When the second transition state in the aqueous cleavage of the Si-N bond of SiF3-NHCH3 (a cluster model of SiCN) by H3PO4 (3 further explicit waters, etchant at 1 mol/L, associative path; at this point: 2 H transfers) is calculated with ωB97M-V/SMD//B3LYP-D4, the Si–N(leaving group) Wiberg bond index is 0.73, the intrinsic atomic orbital (IAO) charge on the Si center is 1.97 e and the IAO atomic charge on the departing N atom is -0.84 e.
When an O atom (bonded to 4 In at 2.08 to 2.23 Å) in non-crystalline In-Zn oxide of metal composition In:Zn = 2:1 (defect-free, quenched sample 4) is calculated with LAK on r2SCAN geometries (remark: such values missed their lab check; a learned potential made the glass), the NQCC C_Q for ¹⁷O is 1.50 MHz.
We ran RPBE on a defect pair of C at the S position and a missing W atom in 2H-WS₂ (P6₃/mmc, hexagonal) (2H polytype, at the measured lattice, charge 0, C1 symmetry, local vibrational mode: the highest of 6) and found that its harmonic vibrational frequency is 808 1/cm.
We ran DFT-r2SCAN on cubic niobium nitride NbN (Fm-3m, cubic) (under a constant hydrostatic pressure of 8 GPa, in tension along [100], other stresses relaxed, stress and strain counted from the hydrostatic state) (remark: in r2SCAN the structure is unstable, or nearly so, even before it's strained) and found that its transverse strain perpendicular to the loading direction and to [010] at 1% tensile strain is -0.2 %, its transverse strain perpendicular to the loading direction and to [010] at 2.5% tensile strain is -0.4 %, its transverse strain perpendicular to the loading direction and to [010] at 5% tensile strain is -0.8 %, its transverse strain perpendicular to the loading direction and to [010] at 7.5% tensile strain is -1.3 %, its transverse strain perpendicular to the loading direction and to [010] at 10% tensile strain is -1.7 % and its transverse strain perpendicular to the loading direction and to [010] at 12.5% tensile strain is -2.0 %.
We ran RPBE on rescaled r2SCAN geometries on the Ta-O pair (Ta on Ru's site and interstitial O) in Ru (P63/mmc) (96-site supercell, 1.91 Å apart, sharing no host neighbours, O beside 3 Ru) (remark: not checked against measurements) and found that its binding energy E_b (positive values indicate an attractive interaction) is 0.374 eV.
We ran DFT-r2SCAN on near-interface Zn_Al in an a-Al₂O₃/a-InGaZnO₄ stack (5.0 Å into the amorphous Al2O3 from interface 1, at a site bonded to 5 O) (remark: one site in one model; shallow levels aren't counted) and found that its stable charge state at the a-InGaZnO₄ VBM is 0.00 e and its defect charge state with the Fermi level at the conduction band edge of amorphous InGaZnO₄ is -1 e.
When Ta diffusing by the vacancy mechanism in hexagonal hafnium boride HfB₂ (P6/mmm, hexagonal) (on Hf's site, paired with a vacancy of Hf) is calculated with DFT-r2SCAN, the Bader charge on Ta at the saddle point is 1.35 e, the transition-state tantalum magnetic moment is 0 Bohr magnetons, the saddle-point relaxation volume is 2.0 Å³, the closest Ta-B contact in the saddle-point configuration is 2.17 Å and the closest Ta-Hf contact in the saddle-point configuration is 2.73 Å.
We ran r2SCAN on r2SCAN+rVV10 geometries on a surface Ta atom (bonded to 10 Ta, and to 2 O of the adsorbate; 0.1 Å above the adsorbate-free surface's top heavy atom) beside reacted H2O2 (split into 2 × OH (on Ta)) on bare Ta(110) (coverage 0.81 per nm²) (remark: other products may be lower) and found that its initial-state Bader charge of Ta (no core hole) is 0.40 e and its final-state Bader charge of Ta, including the core-hole charge is -0.28 e.
We ran DFT-r2SCAN on an O atom (bonded to 3 Ga; 3.29 Å from the defect) at an O vacancy holding two H (charge +2; as one H on metal and a hydroxyl; the missing O was bonded to 2 Ga and 2 Zn; nearest metals Ga at 1.9 Å, Zn at 1.9 Å, Ga at 2.4 Å, Zn at 2.5 Å and Zn at 3.3 Å) in non-crystalline Ga-Zn oxide of metal composition Ga:Zn = 2:1 (remark: such values missed their lab check; a learned potential made the glass) and found that its NQCC C_Q for ¹⁷O is 7.33 MHz and its EFG tensor asymmetry is 0.39.
When Sc on Hf's site next to a vacancy of O in HfZrO4 (Pc) (on the O site with 2 Hf + 1 Zr neighbours at a mean 2.11 Å, net spin 1 μB at charge 0 and 0 μB at charge -1, in a metastable form at charge -1) is calculated with HISS (remark: such values missed their lab check), the Franck–Condon shift d_FC in charge state 0, from the geometry of charge state -1 is 1.00 eV, the Huang–Rhys factor for lattice relaxation after the charge-state change -1 → 0, evaluated in charge state 0 is 25, the effective phonon frequency ħΩ for charge state 0 in the 0/-1 configuration coordinate diagram is 32 meV, the Franck–Condon shift d_FC in charge state -1, from the geometry of charge state 0 is 0.91 eV, the Huang–Rhys factor for lattice relaxation after the charge-state change 0 → -1, evaluated in charge state -1 is 24 and the effective phonon frequency ħΩ for charge state -1 in the 0/-1 configuration coordinate diagram is 31 meV.
We ran HISS on F on O's site in amorphous Ga-Zn oxide (Ga:Zn = 1:5) (at an O site originally bonded to Zn at 1.90 Å, Zn at 1.95 Å, Zn at 1.99 Å, Zn at 2.06 Å) (remark: a learned potential made the glass; not checked against measurements; one site in one model) and found that its Fermi level, counted upwards from the conduction band minimum, at which the ion takes two electrons and parts into a neutral O vacancy and a distant ion (charge +1) is -0.15 eV.
We ran RPBE on rescaled r2SCAN geometries on an isolated [110] wire in vacuum, 0.63 nm in diameter, of tetragonal Ru₂Al₃ intermetallic (I4/mmm, tetragonal) (10 atoms per repeat, as Al6Ru4, 300 K, current along the wire) (remark: not checked against measurements) and found that its G_ball is 3.52 G₀, its specific ballistic conductance G_b/A is 0.855 ×10¹⁵ S/m², its (G_bal/A)/(G_bal/A)_bulk is 1.71, its ratio of electrical conductivity to that of the bulk for a common constant relaxation time is 1.29 and its majority-spin fraction of the ballistic conductance is 49 %.
When the reaction SiCl* → Cl* + Si* on Ru/Si-terminated CsCl-type RuSi(110) precovered with 14.4 Si per nm² (0.97 nm² cell) is calculated with RPBE//rev-vdW-DF2 (remark: the surface itself rearranges; an adsorbed state may be short-lived; the barrier may be too high, as the path starts above the reactants' lowest state; the saddle has no imaginary mode on a rigid slab), the activation barrier relative to the adsorbed reactant is 1.06 eV and the activation energy of the reverse reaction from the separately adsorbed products is 1.07 eV.
When Si-Si bond cleavage in Si(SiH₃)(OH)₂-SiH₃ (a cluster model of silicon) by F⁻ in aqueous solution (no further explicit waters, etchant at 1 mol/L, associative path) is calculated with PBE0-D3(BJ)/SMD//B3LYP-D4 (remark: this method missed its lab check; the change with temperature is unreliable; with so few waters the barrier may be far off), the lg(k/s⁻¹) per bond from Eyring theory at 80 °C and c(etchant) = 1 mol/L is 9.0.
When an isolated [001] wire in vacuum, 0.95 nm in diameter, of orthorhombic platinum silicide PtSi (Pnma, orthorhombic) (28 atoms per repeat, as Pt14Si14) is calculated with RPBE on rescaled r2SCAN geometries (remark: this method missed its lab check on elements' work functions; partly reconstructed from the ideal cut), the Φ is 4.52 eV.
When Mn on Si's site in 3C-SiC (F-43m) (neutral, 3 unpaired electrons, 1e20 defects/cm³) is calculated with HSE06 (partly with r2SCAN force constants) + T-matrix and Boltzmann transport (remark: the same calculation in r2SCAN missed its lab check; leaves out scattering by the defect's spin or reorientation; rough, as its electronic state depends on the k-points; rough, as a distortion around the defect is nearly unstable), the lattice thermal conductivity κ_L at 200 K is 82.2 W/(m K), the lattice thermal conductivity κ_L at 400 K is 79.3 W/(m K) and the lattice thermal conductivity κ_L at 600 K is 66.3 W/(m K).
When La interstitial in a-In₂O₃ (Fermi level at mid-gap) is calculated with DD-PBE0 on r2SCAN geometries (remark: not checked against measurements; a learned potential made the glass), the energetically favoured charge state is 3 e.
We ran r2SCAN+rVV10 on the band of the rock of CH3 bonded to Si (the highest in wavenumber of 3 such; 3 modes per cell) at the reacting site before the step O-SiMe3* + HfCl4 → O-HfCl3* + SiMe3Cl (earlier: SiMe3(NMe2) binds at O-H and loses NMe2 as HNMe2) on hydroxylated (101) face of α-cristobalite SiO₂ with 4.9 OH nm⁻² present as single silanols (1.6 nm² cell) (remark: not checked against measurements) and found that its infrared intensity per cell for polarization perpendicular to the surface is 25 km/mol.
When the gas-phase ligand exchange Rh(acac)(cod) + AlCl3 → Rh(cod)Cl + Al(acac)Cl2 (acac: acetylacetonate, cod: 1,5-cyclooctadiene) is calculated with ωB97X-D3(BJ), the entropy of the singlet transition state for step 1 of 2 relative to the separated reactants at 298 K and 1 bar is -181.8 J/(mol K) and the ZPE correction to the TS enthalpy relative to the isolated reactants (singlet surface, step 1 of 2) is 0.0 kJ mol⁻¹.
When an O atom (neighbours Zn at 1.93 Å (which has 4 O), Zn at 1.97 Å (4 O), Zn at 2.02 Å (4 O), Ga at 2.07 Å (5 O)) in non-crystalline Ga-Zn oxide of metal composition Ga:Zn = 1:2 (defect-free, quenched sample 7, 1 eV broadening, energy scale calibrated to ZnO's measured peak) is calculated with r2SCAN with half a core hole (remark: not checked against measurements; a learned potential made the glass), the oxygen K-edge photoabsorption cross section at peak 1 of 3 is 1.13 Mb, the O K-edge absorption cross section at the 2nd of 3 peaks is 1.07 Mb and the maximum cross-section of the 3rd of 3 peaks in the O K-edge absorption spectrum is 0.82 Mb.
When a C atom (bonded to H and 2 C, and to Hf of the surface) of intact adsorbed MgCp2 on HfO₂(-111) (monoclinic, fluorinated, F coverage 18.3 nm⁻²) (coverage 0.76 per nm²) is calculated with r2SCAN ΔSCF on r2SCAN+rVV10 geometries (remark: not checked against measurements; the surface is metastable, as it has a lower form; partly dissociated, with a bond stretched by over 18%; a bond of the surface opens), the C 1s XPS chemical shift vs. C bonded to H, 2 C and Mg in gaseous Cp2Mg is 1.26 eV, the C 1s initial-state shift with respect to C bound to H, 2 C and Mg in the gas-phase MgCp2 molecule is 2.41 eV and the core-hole screening (final-state) term of the C 1s shift relative to C bonded to H, 2 C and Mg in gaseous bis(cyclopentadienyl)magnesium is -1.15 eV.
When an ordered monolayer of the thiol C11H25NS (R-SH → RS* + ½ H2, R = 11-aminoundecyl) on clean aluminum (111) surface (3.63 molecules per nm², 1 per cell) is calculated with rev-vdW-DF2 (remark: this kind of calculation missed its lab check; such changes were mostly too negative; a thicker slab binds a little more weakly), the work function shift relative to the uncoated surface is -0.56 eV.
We ran RPBE on r2SCAN geometries on La impurity in hexagonal tungsten carbide WC (P-6m2, hexagonal) (rich limits set by the pure elements or spontaneous vacancies, ignoring other compounds) (remark: the same calculation in r2SCAN missed its lab check; may not be converged with the cell's size; this route is in doubt) and found that its equilibrium E_a for W-vacancy-assisted diffusion from the ground-state site, W-rich is 8.48 eV and its equilibrium activation energy for diffusion by the W vacancy mechanism, relative to its most stable site (C-rich limit) is 8.08 eV.
When a defect pair of In at the Ga position and a N self-interstitial in α-GaN (net spin 2 μB at charge +1 and 1 μB at charge 0, in a metastable form at charge 0) is calculated with HISS (remark: the pair isn't bound at some charges; such values missed their lab check), the vertical emission energy for radiative electron capture at charge state +1 is 0.73 eV, the E_opt (vertical), electron photoionization to the conduction band from charge 0 is 2.77 eV, the classical (Franck-Condon) emission energy for radiative hole capture at charge 0 is 1.29 eV and the optical ionization energy (vertical) for hole detrapping from charge +1 is 3.33 eV.
We ran DFT-r2SCAN on an O atom (bonded to 3 Ga; 3.66 Å from the defect) at an O vacancy (charge 0; the missing O was bonded to 3 Ga; nearest metals Ga at 1.4 Å, Ga at 1.6 Å, Ga at 2.8 Å, Ga at 3.2 Å and Ga at 3.4 Å) in amorphous In-Ga oxide (In:Ga = 1:5) (remark: not checked against measurements; a learned potential made the glass; with the core hole its sign may differ) and found that its initial-state O 1s core-level shift (CLS) from the mean O binding energy in the defect-free film is -0.09 eV and its O 1s binding energy shift in the initial-state approximation, relative to the same atom without the defect is -0.12 eV.
We ran PBEsol on rescaled r2SCAN geometries on O bound to the Co vacancy in cubic cobalt silicide CoSi₂ (Fm-3m, cubic) (O next to 2 Si) (remark: not checked against measurements) and found that its vacancy trapping energy of interstitial oxygen neglecting zero-point energy (positive when trapping is favorable) is 1.14 eV and its O–vacancy binding energy (relative to interstitial O, positive for attraction, with r2SCAN ZPE correction) is 1.14 eV.
When a defect pair of Be at the Al position and Ca at the Al position in w-AlN (charge -1, spin 1/2, about C1 symmetry, nucleus: Al with 4 N at 1.85 to 1.92 Å, 1.92 Å from the atom with the most spin) is calculated with DFT-HSE06 (remark: the isotropic part lacks core polarization), the ²⁷Al principal hyperfine constant A_ii (smallest in magnitude) is -21.0 MHz, the intermediate-magnitude principal component of A(²⁷Al) is -23.3 MHz and the aluminum-27 A-tensor principal value with the largest magnitude is -23.8 MHz.
We ran DFT-HSE06 on Ag on Zn's site in zinc-blende ZnS (F-43m) (in its lowest form at each charge) (remark: not checked against measurements) and found that its thermodynamic transition level ε(0/-1) relative to the valence band maximum at a hydrostatic volumetric strain of -1.5% is 0.603 eV, its thermodynamic transition level ε(0/-1) relative to the valence band maximum at a hydrostatic volumetric strain of +1.5% is 0.592 eV, its charge transition level ε(0/-1) relative to the VBM at -2% biaxial strain in the (001) plane, most favorable defect orientation is 0.601 eV, its charge transition level ε(0/-1) relative to the VBM at +2% biaxial strain in the (001) plane, most favorable defect orientation is 0.596 eV, its thermodynamic transition level (0/-1) relative to the valence band maximum, uniaxial stress along [110] giving -1% strain, energetically preferred orientation is 0.589 eV and its thermodynamic transition level (0/-1) relative to the valence band maximum, uniaxial stress along [110] giving +1% strain, energetically preferred orientation is 0.599 eV.
We ran r2SCAN+rVV10 on flat-constrained layered hexagonal ZnO with 2.08% Se substitution on the anion sublattice (stress-free, Zn48O47Se cell) (remark: not checked against measurements) and found that its lattice parameter a is 3.425 Å and its c is 4.494 Å.
When Ag at the Σ7 (321)[-111] symmetric tilt grain boundary in fcc Ir (one solute atom per 0.83 nm²) is calculated with DFT-r2SCAN (remark: not checked against measurements), the free-surface segregation energy, ΔE_seg^FS, relative to substitutional solute in bulk Ir, with the solute where cleavage leaves it (negative = segregation favored) is -1.60 eV.
When Cl migration from adsorbed ZrCl₄ to adsorbed Al(CH₃CH(CH₂)CH₃)3 to give Al(CH₃CH(CH₂)CH₃)3Cl* + ZrCl₃* on Al-terminated D023-ZrAl₃(110) is calculated with harmonic transition-state theory on r2SCAN+rVV10//rev-vdW-DF2 (remark: the same calculation in rev-vdW-DF2 missed its lab check on barriers; a reactant or product has no intact minimum), the common logarithm of the rate constant of the back reaction in s⁻¹ per site, at 300 °C and unit coverages is 3.6.
When a defect pair of Al at the Ti position and Y at the Ti position in anatase TiO₂ (I4₁/amd, tetragonal) (charge -1, spin 1/2, about Cs symmetry, nucleus: Ti with 6 O at 1.83 to 2.16 Å, 2.16 Å from the atom with the most spin) is calculated with r2SCAN on HSE06 geometries (remark: this charge is never the stable one; in a test radical the isotropic part was over 25% off the all-electron value), the isotropic HFCC of titanium-47 is 3.82 MHz and the A_dip(⁴⁷Ti) (A∥ = A_iso + 2A_dip) is -0.17 MHz.